First-principles data

r2SCAN gives hexagonal WNi₃ (P6₃/mmc, #194) (+2.4% biaxial strain in the (11-20) plane) a mean density of states in a window of roughly ±0.2 eV centred on EF of 0.859 states/eV per atom, a strain energy Es of 17.49 meV per atom and an average in-plane stress (tensile positive) of 10.21 GPa.